amorphous HfO2 on monolayer WSe2, Se atom (bonded to 3 W at 2.49 to 2.51 Å; 3.5 Å from the defect's centre; 1.4 Å into the monolayer WSe2 from the other interface) at a Se vacancy (charge -2; 1.6 Å into the monolayer WSe2 from the interface) in a stack by PBEsol ΔSCF on HSE06+D3(BJ) geometries (remark: atoms' shifts narrowly missed their lab check; one small model of the interface) => Se 3d core-level shift relative to the same atom in the defect-free structure -0.84 eV, Se 3d core-level shift in the initial-state approximation, with respect to the same atom in the absence of the defect -0.93 eV, final-state term of ΔEB(Se 3d) relative to the same atom in the defect-free model 0.09 eV
monoclinic ZrO2, Se_O, charge +2, on the O site with 3 Zr at 2.05 to 2.16 Å, atom: Se with 2 O at 1.92 to 2.28 Å and 6 Zr at 2.52 to 3.52 Å, part of the defect by PBEsol ΔSCF on r²SCAN geometries (remark: such values missed their lab check, which had only other elements) => Se 3d core-level shift with respect to Se_O in the 0 charge state 2.34 eV